Formula; Space group; System; Method; Remark; Result
zinc- and germanium-codoped wurtzite GaN, with 16.7% and 16.7% of cation sites occupied, respectively; -; zero stress, one Ga32Zn8Ge8N48 special quasirandom structure (SQS), single-domain; r2SCAN+rVV10; this method missed its lab check; "33 component of the piezoelectric strain tensor d 2.6 pm/V; 31 component of the piezoelectric strain tensor d -1.4 pm/V; 15 component of the piezoelectric strain tensor d -3.3 pm/V; effective d33,f of a film clamped by its substrate, along c 1.88 pm/V"
amorphous In-Ga-Zn oxide (In:Ga:Zn = 1:1:2); -; "Zn atom (neighbours O at 1.92, 2.12 and 2.13 Å; H at 1.72 Å; nearest metal Zn at 2.97 Å; 1.72 Å from the defect) at an O vacancy holding one H (charge -1; as H on metal; the missing O was bonded to 2 In and 2 Zn; nearest metals In at 1.7 Å, Zn at 1.9 Å, Zn at 2.0 Å, Zn at 2.6 Å and Zn at 3.3 Å)"; HSE06 ΔSCF on r2SCAN geometries; "not checked against measurements; a learned potential made the glass; it may ionize in a larger cell; metals trap two of the electrons, and in HSE06 such forms are almost never as stable as charge +1; includes a lasting rearrangement of the glass; without the cell's charged background, about 0.2 eV higher per unit of positive charge"; ΔBE(Zn 2p) relative to the Zn mean in the defect-free film -0.16 eV
gas-phase reaction Zr(NHMe)(NMe2)3 → Zr(NMe2)3 + NHMe; -; -; PBE0-D3(BJ); -; "length of the Zr-N bond to the dissociating ligand before dissociation 2.052 angstrom; total bond order to the leaving ligand (Wiberg-Mayer analysis) 0.99; relaxed force constant (1/compliance constant) of the scissile bond 277 N/m; Bader fragment charge of the leaving ligand before dissociation -0.60 e; non-ZPE-corrected dissociation energy to fragments in their unrelaxed geometries 411 kJ mol⁻¹"
near-interface oxygen vacancy at Al2O3/4H-SiC(0001); -; 4.3 Å deep in a-Al2O3 on C-face 4H-SiC (000-1), interface 2, 3 Al neighbours; HISS; "one site in one model; a metastable level in HSE06; not converged with the cell's size; a lower structure may be missing; the same calculation in HSE06 missed its lab check"; Fermi level above the 4H-SiC VBM at which charge states +2 and +1 have equal formation energy 1.95 eV
ZnInGaO4; R3m; Ta on In's site, ordered model, charge +2, no free-carrier scattering, 1e20 defects/cm³, 300 K, relaxation-time approximation; HSE06 (partly with r2SCAN force constants) + T-matrix and Boltzmann transport; "the same calculation in r2SCAN missed its lab check on dopants that give free carriers; the defect's scattering is probably a little low; the real, disordered material conducts heat much less well"; "frequency below which phonons contribute 50% of κL 1.4 THz; phonon mean free path Λ corresponding to a normalized cumulative thermal conductivity of 50% 230 nm"
Ru; P63/mmc; free-standing 0.68 nm thick (11-20) film, 5 atomic layers, 300 K, current along [0001]; r2SCAN; "not checked against measurements; magnetic here, unlike the bulk, perhaps spuriously; functionals differ widely on its moments"; "ballistic conductance per unit width G/W 9.70 G₀/nm; ballistic conductance per unit area 1.11 ×10¹⁵ S/m²; specific ballistic conductance (G/A) divided by its bulk value 0.661; σ/σ_bulk (same constant τ) 0.406; percentage of ballistic conductance carried by majority-spin electrons 50 %"
4H-SiC; P63mc; interstitial W, net spin 0 μB at charge +4 and 1 μB at charge +3; HSE06; "an unsure charge correction; such energies were too low in their lab check"; "vertical photoluminescence energy for electron capture at charge +4 2.39 eV; vertical absorption energy for exciting a valence band electron to the defect at charge +4 0.75 eV"
reaction Ir(MeCp)(chd)* → Ir(cyclo[CH2CHCHCHCHCH])(MeCp)* + H* on Ir(111); -; chd: 1,3-cyclohexadiene; RPBE//rev-vdW-DF2; the reactant is unbound in this method, so this means little; Ea from the adsorbed reactant 0.03 eV
SiCl adlayer on the Mo(321) surface; -; slab area 1.11 × 10⁻¹⁴ cm² per cell; rev-vdW-DF2; -; "surface work function at 7.2 adsorbates/nm² 5.34 eV; average net Bader charge on each adsorbate at 7.2 nm^-2 -0.33 e; surface work function at 9.0 adsorbates/nm² 5.44 eV; average net Bader charge on each adsorbate at 9.0 nm^-2 -0.25 e; surface work function at 9.9 adsorbates/nm² 5.37 eV; average net Bader charge on each adsorbate at 9.9 nm^-2 -0.22 e"
zinc-blende BP; -; Ti substitutional on B (Ti(B)); DD-RSH-CAM; this method missed its lab check on levels; "no-phonon line energy for hole trapping by the defect in charge state 0 1.18 eV; relaxation energy E_rel (hole capture, initial charge 0) 0.25 eV; mean phonon energy ħω for hole capture at q = 0 40 meV; lower bound on the HR factor for hole capture at charge 0 6.3; classical hole capture barrier (q = 0) 0.86 eV; peak emission energy Eem for hole capture at charge 0 (if radiative) 0.93 eV"
non-polar orthorhombic (Pbcn) HfO2 with uncompensated vacancies on 1.56% of the O sites; -; variable-cell relaxation to zero stress, Hf32O63 supercell; r2SCAN+rVV10; not checked against measurements; relative energy with respect to the ferroelectric Pca2_1 phase 83.2 meV per formula unit
zinc-blende SiGe; -; F–O complex (F(i)–O(i)), an ordered alloy, charge -1, Cs symmetry, local vibrational mode: the 2nd highest of 7 found about its light atoms; r2SCAN; the defect has a further local mode, which wasn't calculated; "mode kinetic energy fraction on the defect O 0.66; kinetic energy fraction of the mode localized on a Si neighbor at 1.63 Å from the defect O 0.17; kinetic energy fraction of the mode localized on a Ge neighbor at 1.81 Å from the defect O 0.12; mode kinetic energy fraction on the defect F 0.03; vibration angle of the defect's O atom from a ⟨111⟩ direction 15 degrees"